First-principles data

PET-OMAD-S (machine-learned potential) predicts that TiTaSi2 (P-6m2) has an E_form of -0.47 eV per atom. MACE-MPA-0 (machine-learned potential) predicts that LiInSeTe (P3m1) has an E_form of -0.66 eV per atom. PBE+D3(BJ) predicts that Hg2PbP2 (P-4m2) (under 6 GPa) has a density of states within about 0.2 eV of the Fermi energy of 0.443 states/eV per atom. PBEsol predicts that ordered Mg0.75Zn0.25O (Pm-3m) (+2.4% uniaxial strain parallel to [111]) has a lowest q = 0 optical phonon frequency ν_opt (minus sign if imaginary) of 176.3 cm⁻¹, a direction-averaged optical dielectric constant of 3.750, a directionally averaged long-wavelength refractive index of 1.937 and an extraordinary minus ordinary refractive index of 0.016. r2SCAN+rVV10 predicts that AgCu2Sn (F-43m) has a density of states within about 0.2 eV of the Fermi energy of 0.204 states/eV per atom and a mean magnitude of the group velocity on the Fermi surface of 13.14 10⁵ m/s. PBE+D3 gives In4TeSeS2 (P3m1) an E_form of -0.49 eV per atom. PBEsol gives Cr3O (P-31c) a mass density of 7.183 g/cm^3, a mean nearest-neighbour (NN) spacing of 1.981 Å, an a-axis length of 4.541 Å, a c of 8.906 Å and an avg. NN distance at the Cr site (2 neighbors) of 1.989 Å. PBEsol predicts that Hg2P3Cl (C2/c) (+1.6% uniaxial strain parallel to [100]) has a mean atomic volume of 21.7 Å³ per atom. HSE06@PBE gives InAl2As3 (C222) (uniaxially strained by +1.6% along [010], zero transverse strain) a theoretical minimum direct band gap of 1.674 eV. PBEsol predicts that ordered Ta0.5Nb0.5Co3 (P-6m2) (+1.2% uniaxial strain parallel to [0001]) has a theoretical energy band gap of 0.00 eV. PBE predicts that Fe3CoPt4Ni4 (Pmm2) (-1% uniaxial strain parallel to [100]) has a density of states within about 0.4 eV of the Fermi energy of 0.922 states/eV per atom, a spin polarisation near the Fermi level of -52.41 %, a maximum site-projected spin moment of 3.072 Bohr magnetons, an energy relative to the unstrained structure of 0.692 meV per atom and an applied uniaxial stress (σ > 0 for tension) of -1.698 GPa. PET-OMAD-S (machine-learned potential) gives GeBi2Se2Te2 (Pmm2) a lowest q = 0 optical phonon frequency ν_opt (minus sign if imaginary) of -111.3 cm⁻¹.